Simulation summary

O vacancy with 2 H atoms added near the interface of a HfO₂/SiO₂ gate stack on Si₀.₇₅Ge₀.₂₅(001) strained to Si, in amorphous SiO₂ on top of Si₀.₇₅Ge₀.₂₅(001), 2.8 Å away from their boundary, interface 1
functional: r2SCAN meta-GGA
remark: one site in one model; this method missed its lab check
Si-H bond distance, charge state 0: 1.465 Å
harmonic Si-H stretch wavenumber, charge state 0: 2313 cm⁻¹
anharmonic Si–H stretching frequency, charge state 0: 2248 cm⁻¹
harmonic ν(Si-D) at q = 0: 1664 cm⁻¹
anharmonic fundamental Si–²H stretch wavenumber, charge state 0: 1631 cm⁻¹

MoC (P6̄m2), titanium hopping between interstitial positions
functional: r2SCAN meta-GGA
titanium Bader net charge in the minimum-energy state: 1.53 e
Ti magnetic moment in the lowest-energy configuration: 0 μ_B
relaxation volume Ω_rel of the lowest-energy state: 17.6 Å³
shortest Ti–C interatomic distance in the most stable configuration: 2.04 Å
shortest Ti–Mo interatomic distance in the most stable configuration: 2.31 Å

zincblende ZnS, manganese incorporated on the zinc sublattice
functional: r2SCAN with HSE06 band edges
remark: a further charge may be stable; this method missed its lab check
stable dopant charge state q (the only one): 0.00 e

W(CO)6 adsorbed on aminated monoclinic HfO2(001), with 3.8 bridging NH2 and 3.8 bridging OH per nm², coverage 0.95 per nm², intact
functional: r2SCAN+rVV10
remark: the surface is metastable, as it has a lower form; at best metastable, as a reacted form is lower in r2SCAN+rVV10
surface deformation energy: 0.02 eV
E_def(adsorbate): 0.01 eV
adsorbate-surface interaction energy E_int at the adsorbed geometry: -0.68 eV
nonlocal dispersion contribution to the adsorption energy: -0.47 eV

Si(110) with one H on each top Si atom, etch step (*Si)(*SiH)SiI2 + I(g) → (*SiH)SiI3 + *Si• (I• breaking the Si-Si back bond; once the site has reacted with 1 HI), periodic surface cell, 1.25 nm² in area
functional: r2SCAN+rVV10
remark: without the halogen atom's spin-orbit coupling
ZPE correction to the adsorption energy before reaction: 0.01 eV
zero-point energy correction to the reaction energy, from separated reactants to product: 0.03 eV

a single C adatom on monolayer 1T-SnS2
functional: r2SCAN+rVV10
remark: the adatom is metastable, as it's lower once it enters or rearranges the surface; may depend on the cell and k-mesh
shortest interatomic distance to S at the equilibrium adsorption site (lowest in energy): 1.83 Å
adsorption height at the most stable site, measured from the clean surface's topmost atom: -0.62 Å
QTAIM (Bader) charge at the minimum-energy site: -0.53 e
adatom local spin magnetic moment, magnitude, by Hirshfeld analysis at the energetically most favourable site: 0.00 μ_B

ligand-exchange intermediate for Mo(CH₂CHCH₂)₄(g) + AlH₃(g) → MoH(CH₂CHCH₂)₃(g) + AlH₂(CH₂CHCH₂)(g), total spin 0, having both the existing and the new bonds
functional: r2SCAN-D4//ωB97X-D3(BJ)
remark: not checked against measurements
enthalpy change from the free reactants at 298 K: -83.2 kJ/mol

one yttrium atom on free-standing monolayer 1H-MoSe₂ with a vacancy of one molybdenum and three of its selenium neighbours (cut from the upper face), relaxed adsorption geometry, approach from above, periodic sheet of 77 atoms
functional: HSE06+rVV10 on r2SCAN+rVV10 geometries
highest occupied level relative to vacuum on the atom side: -5.54 eV
energy of the lowest unoccupied state referenced to the atom-side vacuum level: -4.74 eV